{"compound": "hydroxylated (001) face of monoclinic-phase HfO₂ bearing 7.6 bridging OH groups per square nanometer", "system": "surface Hf atom (bonded to 6 O, and to F of the adsorbate; 1.2 Å below the adsorbate-free surface's top heavy atom) beside intact adsorbed SiF4, adsorbate coverage of 0.95 per nm²", "method": "r2SCAN ΔSCF on r2SCAN+rVV10 geometries", "remark": "its lab check passed, but had no case like this; less sure for a transition metal in a compound", "Hf 4f7/2 binding energy shift relative to the substrate peak [eV]": 0.37, "initial-state component of the Hf 4f7/2 binding energy shift with respect to the substrate line [eV]": 0.10, "final-state component of the Hf 4f7/2 CLS (referenced to the substrate line) [eV]": 0.27}